Task: estimate the SevenNet-l3i5 (machine-learned potential) result for AgSc$_{4}$AlSe$_{8}$ (No. 111) (-1.2% uniaxial strain along [100]).
Answer: volume 30.6 Å³/atom

Q: What does r²SCAN give for Ga$_{4}$C$_{3}$ (No. 166) (on the lattice of Al4C3)?
A: The C33 is 417.8 GPa, the C44 is 111.3 GPa, the ν (Hill average) is 0.256, the longitudinal sound velocity v$_{l}$ (polycrystalline) is 7.615 km s⁻¹, the polycrystalline transverse sound velocity is 4.360 km s⁻¹ and the Debye temperature derived from elastic moduli is 640.2 K.

Task: estimate the PBEsol result for Cu$_{3}$In$_{2}$ (No. 164).
Answer: calculated band-gap energy 0.00 eV

Task: estimate the r²SCAN result for cerium mononitride (CeN) (No. 225) (+1% biaxial strain in the (111) plane, other dimensions held).
Answer: calculated band-gap energy 0.00 eV
When unstrained CeN (Fm-3m) is measured, the band gap is 0 eV (a metal, no gap).

Task: estimate the HSE06 result for Nb$_{3}$TiC$_{2}$Ge$_{2}$ (No. 156).
Answer: formation energy -0.73 eV/atom

Task: estimate the DD-r2SCANH result for CrFCl$_{2}$ (No. 71) (+2% biaxial strain in the (001) plane, other dimensions held).
Answer: net magnetic moment μ 0.75 Bohr magnetons per atom

Task: estimate the r2SCAN+D3(BJ)-ATM result for C$_{13}$H$_{9}$BrN$_{2}$O$_{2}$Se (No. 14).
Answer: calculated E$_{g}$ (direct) 1.700 eV

Task: estimate the HLE17 result for yttrium(III) bromide (YBr$_{3}$) (No. 148).
Answer: calculated E$_{g}$ (direct) 4.543 eV

Task: estimate the MS-B86bl result for Pt$_{5}$Ni$_{3}$ (No. 65) (spins alternating (100) planes).
Answer: electronic density of states near the Fermi level (within about 0.4 eV) 1.226 states/eV per atom and largest atomic spin magnetic moment 0.898 μ_B

Q: What does HSE12 give for Sn$_{2}$HfSiO$_{6}$ (No. 146)?
A: The calculated band-gap energy is 3.03 eV.

Q: What does PET-OMAD-S (machine-learned potential) give for AgAlSiS$_{4}$ (No. 5) (remark: without LO-TO splitting)?
A: The highest Γ-point phonon frequency is 595 cm⁻¹.

Q: What does LDA give for Mn$_{4}$Co$_{3}$Ni (No. 123)?
A: The electronic density of states near the Fermi level (within about 0.2 eV) is 1.050 states/eV per atom, the degree of spin polarisation around E$_{F}$ is 48.27 %, the Hill-averaged shear modulus G$_{H}$ is 104.4 GPa, the modulus of elasticity (Hill average) is 270.9 GPa, the C11 is 318.0 GPa and the C12 is 184.6 GPa.

Task: estimate the HSE06 result for CrCu$_{7}$ (No. 225).
Answer: net magnetic moment μ 0.55 Bohr magnetons per atom

Task: estimate the optB88-vdW result for Y$_{2}$In$_{2}$Ge$_{2}$N (No. 139).
Answer: electronic density of states near the Fermi level (within about 0.2 eV) 0.352 states/eV per atom

Task: estimate the SCAN result for AgIn (No. 99) (started as Cmm2) (remark: doubtful: it includes the strain energy of another functional's geometry).
Answer: ΔE relative to P4mm -2.53 meV per atom

Task: estimate the MACE-MPA-0+D3(BJ) (machine-learned potential) result for InGaSSe (No. 186).
Answer: Hill-averaged shear modulus G$_{H}$ 16.47 GPa, modulus of elasticity (Hill average) 41.47 GPa, C11 72.93 GPa, C12 28.33 GPa, C13 9.05 GPa and C33 39.07 GPa

Q: What does RPA@PBEsol give for Ti$_{3}$Ru (No. 71) (remark: doubtful: it includes the strain energy of another functional's geometry)?
A: The formation energy is -0.37 eV/atom.

Q: What does r2SCAN+rVV10 give for Cr4AgZnO8 (F-43m)?
A: The net magnetic moment μ is 0.79 Bohr magnetons per atom.

Q: What does PBEsol give for Ni4VSi3 (Cmm2)?
A: The formation energy is -0.41 eV/atom.

Task: estimate the AM05 result for TiCuNiGa (No. 216).
Answer: formation energy -0.45 eV/atom

Task: estimate the PBEsol result for Co$_{2}$Cu$_{7}$ (No. 162).
Answer: electronic density of states near the Fermi level (within about 0.2 eV) 0.561 states/eV per atom, degree of spin polarisation around E$_{F}$ -36.91 %, largest atomic spin magnetic moment 1.453 μ_B and orbital magnetic moment of the most magnetic element 0.082 μ_B

Task: estimate the HSE06 result for Li$_{2}$CaAg$_{2}$P$_{2}$ (No. 166) (-2.4% biaxial strain in the (10-10) plane).
Answer: calculated band-gap energy 0.00 eV

Q: What does HSE06 give for ordered Cs$_{0.75}$Na$_{0.25}$Te (No. 71) (-1.6% uniaxial strain along [001])?
A: The calculated E$_{g}$ (direct) is 1.562 eV, the E(ε) − E(0) is 0.897 meV per atom and the uniaxial stress σ (positive in tension) is -0.338 GPa.

Task: estimate the r²SCAN result for SnGe$_{4}$S$_{3}$Te$_{2}$ (No. 160) (+2.4% biaxial strain in the (0001) plane, other dimensions held).
Answer: calculated E$_{g}$ (direct) 0.832 eV